Calculated properties

- first transition state in the aqueous cleavage of the Zn-O bond of Zn(OH)(H2O)2-OSn(OH)3 (a cluster model of an oxide of In, Ga, Zn or Sn, such as IGZO or ITO) by HF, 3 further explicit waters, etchant at 1 mol/L, a path on which the metal first binds the new group; at this point: Zn-F forms: B3LYP-D4/C-PCM magnitude of the imaginary frequency 108 cm-1
- amorphous Si2N2O surface with 1.7 NH2/nm², 3.4 OH/nm² and 3.4 NH/nm², etch step (*NH)(*O)Si(OH)2 + H2O(g) → (*O)Si(OH)3 + *NH2 (H2O breaking the Si-N back bond; once the site has reacted with 1 H2O), reaction site: Si, initial bonds to O: 1.62, 1.63 and 1.66 Å, to N: 1.71 Å, bond broken: 1.71 Å, cell area: 1.18 nm²: r2SCAN+rVV10 (remark: its edge-sharing tetrahedra may be unusually reactive; one patch of a glass that a learned potential made; one site of one small amorphous model; the surface is metastable, as it has a lower form) zero-point correction to the reaction energy (from the separated reactants to the product) 0.15 eV
- amorphous indium-gallium oxide (1:1 In:Ga), Ga atom (bonded to 4 O; to 5 O without the defect; 2.22 Å from the defect) at an O vacancy (charge +2; the missing O was bonded to 1 In and 2 Ga; nearest metals Ga at 2.2 Å, Ga at 2.3 Å, In at 2.5 Å, Ga at 2.8 Å and Ga at 3.6 Å): LAK on r2SCAN geometries (remark: such values missed their lab check; a learned potential made the glass) quadrupole coupling C_Q of ⁷¹Ga -30.0 MHz
- gas-phase ligand exchange between HfH(CH3O)3 and SiH4 to form HfH2(CH3O)2 and SiH3OCH3: r2SCAN-D4//ωB97X-D3(BJ) (remark: not checked against measurements; the saddle lies below the separated products) activation enthalpy at 298 K (from separated reactants, singlet path) 44.7 kJ/mol